Calculated properties

At the CCSD(T)//ωB97X-D3(BJ) level, the homogeneous gas reaction in which TiHF₃ and SiH₄ swap ligands to yield TiH₂F₂ and SiH₃F (remark: not checked against measurements) shows a heat of reaction ΔH at 298 K of 92.4 kJ mol⁻¹.
At the DFT (r2SCAN) level, a cobalt-for-zinc substitution (Co_Zn) in rhombohedral indium gallium zinc oxide (R3m) (ordered cell, defect charge +1, 2S = 4) shows a d(Co–O) for the 5th nearest O atom of 2.32 angstrom and a spring constant along the line from cobalt to the 5th closest oxygen atom of -0.9 eV/Å².
According to HSE06 ΔSCF on r2SCAN+rVV10 geometries, a surface Si atom (bonded to O and 2 C, and to O of the adsorbate; 1.8 Å below the adsorbate-free surface's top heavy atom) beside reacted O3 (turned into CH3O3 (with CH3 from the slab, on Si)) on a-SiO₂ terminated by OSi(CH3)3 (2.1 nm⁻²) and OH (2.1 nm⁻²) (θ = 0.69 nm⁻²) (remark: its lab check passed, but had no case like this; one small patch, and a learned potential made the glass; the surface is metastable, as it has a lower form; other products may be lower) has a Si 2p3/2 BE (vs. E_vac of the adsorbate-free surface, one-point calibration to experiment) of 106.45 eV and a Si 2p3/2 binding energy shift relative to the substrate peak of -1.97 eV.
According to ωB97M-V/SMD//B3LYP-D4, the aqueous cleavage of the Si-C bond of Si(OH)3-CH3 (a cluster model of a low-k organosilicate) by HF (no further explicit waters, etchant at 1 mol/L, associative path) (remark: this method missed its lab check) has an overall free-energy barrier ΔG‡ (25 °C, largest climb from the reactants or any earlier minimum) of 158.1 kJ mol⁻¹, a common logarithm of the transition-state theory (TST) rate per bond per second in 1 molar etchant at 25 °C of -14.9 and a log_10 of the per-bond second-order Eyring rate constant (M⁻¹ s⁻¹) at 25 °C in the dilute limit of -14.9.
At the harmonic transition-state theory on r2SCAN+rVV10//rev-vdW-DF2 level, cyclo[C(CH₂O)CHCHCHCH]* → cyclo[C(CHO)CHCHCHCH]* + H* on Ir(100) (remark: the same calculation in rev-vdW-DF2 missed its lab check on barriers) shows a log10(kf/s⁻¹) at 200 °C of 7.0, a log10(kf/s⁻¹) at 300 °C of 8.1, a log10(kf/s⁻¹) at 400 °C of 8.9 and a 300 °C reverse rate constant per site at unit coverages, log10(k/s⁻¹) of 5.3.
According to rev-vdW-DF2 with spin-orbit coupling, a bilayer of GaSe-type Ga2SeTe (Te-Ga-Ga-Se from the bottom) on ZrSe2 in AbC AccA stacking (sites labeled bottom to top, uppercase for anions and lowercase for cations, strained to the same lattice parameter) (remark: not checked against measurements; rough, as the gap is nearly or fully closed) has a VBM at Γ relative to the vacuum level above of -5.002 eV, a share of the VBM partial charge density in layer 1 from the bottom of 1 %, a share of the VBM partial charge density in layer 2 from the bottom of 99 %, an E_CBM(M) − E_vac (top side) of -5.291 eV, a projected weight of the lowest-energy conduction band state on layer 1 from the bottom of 99 % and a projected weight of the lowest-energy conduction band state on layer 2 from the bottom of 1 %.
At the r2SCAN + T-matrix and Boltzmann transport level, a silver-for-aluminum substitution (Ag_Al) in wurtzite aluminum nitride (P6₃mc) (q = +1, S = 3/2, n_def = 1×10²⁰ cm⁻³, without phonon–carrier scattering, orientational average) (remark: this method missed its lab check on dopants that give free carriers; the defect's scattering is probably a little low; leaves out scattering by the defect's spin or reorientation) shows a phonon heat conductivity at a temperature of 200 K of 161 W/m-K, a phonon heat conductivity at a temperature of 400 K of 99.0 W/m-K and a phonon heat conductivity at a temperature of 600 K of 73.0 W/m-K.
According to optB88-vdW//rev-vdW-DF2, the reaction ZrBr4(g) + 4 SiH3CH3(g) → ZrSi2(s) + 2 SiBr2(g) + 4 H2(g) + 4 CH4(g) (remark: this method missed its lab check, putting depositions too far uphill) has an E_elec(products) − E_elec(reactants) of 2.19 eV, a Gibbs free energy of reaction at 200 °C and 1 bar partial pressure of each gas of -0.47 eV, a Gibbs free energy of reaction at 300 °C and 1 bar partial pressure of each gas of -1.01 eV and a Gibbs free energy of reaction at 400 °C and 1 bar partial pressure of each gas of -1.55 eV.
According to ωB97M-V/SMD//B3LYP-D4, the second transition state in the aqueous cleavage of the Si-O bond of Si(NH2)2(OH)-OSiH3 (a cluster model of silicon oxynitride) by two HF (3 further explicit waters, etchant at 1 mol/L, its parts already together, associative path; at this point: 2 H transfers) has a bond order (Wiberg) of the Si–O linkage to the departing fragment of 0.70, an IAO charge on the central Si atom of 1.88 e and an IAO charge on the leaving O of -1.02 e.
According to DFT (r2SCAN), a Ga atom (bonded to 4 O; to 5 O without the defect; 2.06 Å from the defect) at an O vacancy (charge +2; the missing O was bonded to 2 In and 1 Ga; nearest metals Ga at 2.1 Å, In at 2.4 Å, In at 2.4 Å, In at 3.5 Å and Ga at 3.7 Å) in amorphous In-Ga-Zn-O (In:Ga:Zn = 3:2:1) (remark: such values missed their lab check; a learned potential made the glass) has a C_Q(⁷¹Ga) of 18.2 MHz and an EFG asymmetry parameter η of 0.57.
At the optB88-vdW//rev-vdW-DF2 level, H₂O adsorbed on Mo(321) with a precoverage of 1.2 C₆H₆ nm⁻² (in-plane cell area 1.67 nm²) (remark: the same calculation in rev-vdW-DF2 missed its lab check on clean surfaces; the clean surface's cell may differ in width) shows a change in E_ads with respect to the pristine surface (positive = less strongly bound) of -0.08 eV.
According to PBEsol ΔSCF on r2SCAN+rVV10 geometries, a Cl atom (bonded to Zr; one of 2 alike) of intact adsorbed ZrCl4 on NH₂/NH-terminated β-Si₃N₄(10-10) with 4.5 NH₂ nm⁻² and 4.5 NH nm⁻² (θ = 0.76 nm⁻²) (remark: not checked against measurements) has a Cl 2p3/2 core-electron binding energy shift (ΔCEBE) relative to Cl bound to Zr in an isolated ZrCl₄ molecule of -3.71 eV.